DFT results

When a (100)-oriented surface of MoRuGe4 in P21/m, monoclinic (12.6-Å-thick slab) is calculated with r2SCAN, the calculated energy band gap is 0.0 eV. We ran SG4 on a (11-20)-oriented surface of LaPt2PdSi2 in P-3m1, trigonal (10.5-Å-thick slab) and found that its calculated energy band gap is 0.0 eV. We ran HSE06 on a (001)-oriented surface of rock-salt InSe (8.7-Å-thick slab) and found that its calculated energy band gap is 0.0 eV. In experiments on bulk InSe (γ, R3m), the band gap is 1.25 eV (single crystal, 298 K, PL peak energy, exfoliated multilayer flake about 20 nm thick, photoluminescence). We ran HISS on Au8Ga2Sb in C2/m and found that its calculated energy band gap is 0.0 eV. We ran r2SCAN on a (110)-oriented surface of Sc2Au3Ag in P4mm, tetragonal (5.0-Å-thick slab) and found that its calculated energy band gap is 0.0 eV. When the (001) surface of ScNiGa2 in Cmcm (6.4 Å film) is calculated with PBEsol, the calculated energy band gap is 0.0 eV. We ran HSE06 on LaCe2Fe3Ge9 in Fmm2 and found that its calculated energy band gap is 0.0 eV. We ran sX-LDA on a (100)-oriented surface of InGaPSb in Pmm2, orthorhombic (6.3-Å-thick slab) (remark: doubtful: the gap is so narrow that the bands may be crossed or inverted) and found that its calculated energy band gap is 0.1 eV. We ran HSEsol+SOC on a (100)-oriented surface of LaCoBN in P4/nmm, tetragonal (16.6-Å-thick slab) and found that its calculated energy band gap is 0.0 eV. We ran HISS on SrCaNCl in R3m, rhombohedral and found that its calculated energy band gap is 3.7 eV. When Sc4P3Se in Pm-3m, cubic is calculated with AM05, the calculated energy band gap is 0.0 eV. When a (110)-oriented surface of AgAl8 in I4/mmm, tetragonal (12.1-Å-thick slab) is calculated with TM, the calculated energy band gap is 0.0 eV.